Calculated properties

Task: estimate the r²SCAN with a full core hole result for an O atom (neighbours Zn at 1.82 Å (which has 3 O), In at 2.10 Å (5 O), In at 2.23 Å (5 O); 3.91 Å from the defect) at an O vacancy (charge 0; the missing O was bonded to 3 In and 1 Ga; nearest metals In at 2.0 Å, Ga at 2.0 Å, In at 2.2 Å, In at 2.5 Å and Zn at 3.5 Å) in reduced-density amorphous InGaZnO4 (ρ = 4.75 g cm⁻³) (spectral broadening 1 eV, measured ZnO peak used as the energy calibration standard) (remark: such values missed their lab check; a learned potential made the glass).
Answer: O K-edge XAS peak position (5th of 5 peaks) 547.0 eV